monoclinic Ag1 Cd2 Ga1 Te4 in Cm / hybrid DFT (HSE06) / smallest HSE06 direct gap between the first and second conduction bands near the band edge (up to 5 eV) 1.28 eV
rhombohedral Ge1 In1 Se1 in R3̄m / hybrid DFT (HSE06) / smallest HSE06 direct gap between the first and second conduction bands near the band edge (up to 5 eV) 0.86 eV
tetragonal Ag1 Al1 Se4 Sn1 in I4̄ / hybrid DFT (HSE06) / smallest HSE06 direct gap between the first and second conduction bands near the band edge (up to 5 eV) 1.69 eV
Sr2In2SnS7 in P21/m / hybrid DFT (HSE06) / smallest HSE06 direct gap between the first and second conduction bands near the band edge (up to 5 eV) 0.00 eV